First-principles data

Within DD-PBE0 on HSE06 geometries, the H(i)-W(Hf) associate in monoclinic hafnium oxide (charge 0, spin 1/2, about C1 symmetry, nucleus: W with 1 H at 1.64 Å and 7 O at 2.01 to 2.23 Å, part of the defect and with the most spin) (remark: transition-metal guests' couplings missed their lab check; the orbital term is left out, and may be large; the isotropic part lacks core polarization) is found to have a b(¹⁸³W) (hyperfine tensor with A∥ = a + 2b) of -32.8 MHz.